## monoclinic Br7CsGaSb (Cm)
G0W0 with spin-orbit coupling results
computed E_g: 4.47 eV

## Ga3Ge4P3 (Imm2)
r²SCAN results
remark: or more
maximum eigenvalue of the hole effective-mass tensor: 50 m₀